Calculated properties

[HSE06] monoclinic AlAs4In3 (#6), zinc at the aluminum position (ZnAl) (site 1 of 2), 1 of 4 replaced: calculated widest gap near the Fermi level = 0.797 eV, calculated gap between filled and empty levels = 0.000 eV
[HSE12] TlCdCrCl6 (P312), (11-20) surface, 13.0 Å film: calculated band gap = 3.55 eV
[TASK] cubic C4CoLiO4 (#215), boron at the carbon position (BC), doped with 6.25% boron: calculated widest gap near the Fermi level = 2.590 eV, calculated gap between filled and empty levels = 1.497 eV
[r²SCAN] orthorhombic GaPd2Sc2 (100) (#71), t_film = 6.4 Å: work function = 3.94 eV
[OFR2] rhombohedral MoN2Zr (#148), neutral missing molybdenum atom (VMo) (site 1 of 2), 48-atom supercell: density of states within about 0.4 eV of the Fermi level = 0.328 states/eV per atom
[r²SCAN] CoIn5 (I4/mcm), (100) surface, 6.9 Å film: work function = 4.10 eV
[r²SCAN] TaNb2O6 (P42/mnm), (001) surface, 13.1 Å film: mean distance to the nearest neighbour = 1.995 Å, distance between the film's outermost nuclei = 11.67 Å, shortest distance between two atoms = 1.942 Å
[r²SCAN+D3(BJ)-ATM] monoclinic S2SnSr (100) (#11), t_film = 8.4 Å: electron affinity = 2.94 eV
[r²SCAN] hexagonal BaBiCu (#187), cadmium at the copper position (CdCu), 1 of 8 replaced: density of states within about 0.4 eV of the Fermi level = 0.354 states/eV per atom
[r²SCAN] orthorhombic CuGaS3Zr (#63), neutral antisite sulfur on the copper sublattice (SCu), 36-atom supercell: mean outward shift of the defect site's first shell of neighbours = 0.596 Å, largest shift of a host atom = 1.317 Å
[PBEsol+D3(BJ)] rutile O2Sn (101), t_film = 5.3 Å: electron affinity = 6.26 eV [lab value: O2Sn (P42/mnm): electron affinity 5 eV]
[mTASK] tetragonal MgNbTi2 (110) (#123), t_film = 4.7 Å: density of states within about 0.2 eV of the Fermi level = 1.018 states/eV per atom